Simulation summary

## K2NaPuBr6 (space group P2_1/c, monoclinic)
r2SCAN+U results
mean Bader basin volume (K): 22.9 Å³
mean Bader basin volume (Na): 9.8 Å³
mean Bader basin volume (Pu): 21.4 Å³
mean Bader basin volume (Br): 43.8 Å³

## SnSiF6 (space group Fm-3m)
r2SCAN results
mean Bader basin volume (Sn): 20.7 Å³
mean Bader basin volume (Si): 2.3 Å³
mean Bader basin volume (F): 15.8 Å³

## Zr2At5Cl (space group Amm2, orthorhombic)
r2SCAN+rVV10 results
mean Bader basin volume (Zr): 15.8 Å³
mean Bader basin volume (At): 50.2 Å³
mean Bader basin volume (Cl): 33.5 Å³

## K2Sb2(SO4)F6 (space group P21/c)
r2SCAN results
mean Bader basin volume (K): 19.7 Å³
mean Bader basin volume (Sb): 18.7 Å³
mean Bader basin volume (S): 3.5 Å³
mean Bader basin volume (O): 16.1 Å³
mean Bader basin volume (F): 16.2 Å³

## C12H22CoO6 (space group P-1, triclinic)
r2SCAN+rVV10 results
mean Bader basin volume (Co): 8.9 Å³
mean Bader basin volume (H): 6.2 Å³
mean Bader basin volume (C): 9.4 Å³
mean Bader basin volume (O): 14.9 Å³

## LaRhPdSbAs (space group P4/nmm, tetragonal)
r2SCAN results
mean Bader basin volume (La): 22.0 Å³
mean Bader basin volume (Rh): 20.6 Å³
mean Bader basin volume (Pd): 19.0 Å³
mean Bader basin volume (Sb): 21.6 Å³
mean Bader basin volume (As): 20.3 Å³

## Rb3BiSb2O6 (space group P-3m1, trigonal)
r2SCAN results
mean Bader basin volume (Rb): 25.5 Å³
mean Bader basin volume (Bi): 17.3 Å³
mean Bader basin volume (Sb): 27.8 Å³
mean Bader basin volume (O): 16.8 Å³

## FeScF5 (space group P2_1/c, monoclinic)
r2SCAN+U results
mean Bader basin volume (Fe): 11.0 Å³
mean Bader basin volume (Sc): 8.1 Å³
mean Bader basin volume (F): 16.1 Å³

## Lu2RuRh (space group Fm-3m, cubic)
r2SCAN results
mean Bader basin volume (Lu): 13.7 Å³
mean Bader basin volume (Ru): 23.0 Å³
mean Bader basin volume (Rh): 22.8 Å³

## Y2MnSi (space group Amm2, orthorhombic)
r2SCAN results
mean Bader basin volume (Y): 18.2 Å³
mean Bader basin volume (Mn): 26.8 Å³
mean Bader basin volume (Si): 30.7 Å³

## CaMg3Al2 (space group C2/m, monoclinic)
r2SCAN results
mean Bader basin volume (Ca): 15.5 Å³
mean Bader basin volume (Mg): 10.9 Å³
mean Bader basin volume (Al): 44.8 Å³

## Ba2SrThTe7 (space group Imm2, orthorhombic)
r2SCAN+rVV10 results
mean Bader basin volume (Ba): 28.9 Å³
mean Bader basin volume (Sr): 20.7 Å³
mean Bader basin volume (Th): 23.1 Å³
mean Bader basin volume (Te): 44.1 Å³

## ZrTc2 (space group P6_3/mmc, hexagonal)
r2SCAN results
mean Bader basin volume (Zr): 13.9 Å³
mean Bader basin volume (Tc): 18.5 Å³

## CaGaAl (space group P6_3mc, hexagonal)
r2SCAN results
mean Bader basin volume (Ca): 14.1 Å³
mean Bader basin volume (Ga): 31.4 Å³
mean Bader basin volume (Al): 19.5 Å³

## Tl3Ac2PuSe6 (space group C2/m, monoclinic)
r2SCAN+rVV10 results
mean Bader basin volume (Tl): 32.6 Å³
mean Bader basin volume (Ac): 25.9 Å³
mean Bader basin volume (Pu): 22.2 Å³
mean Bader basin volume (Se): 36.4 Å³

## K2TlLaBr6 (space group R3, rhombohedral)
r2SCAN+rVV10 results
mean Bader basin volume (K): 22.2 Å³
mean Bader basin volume (Tl): 33.0 Å³
mean Bader basin volume (La): 22.0 Å³
mean Bader basin volume (Br): 44.7 Å³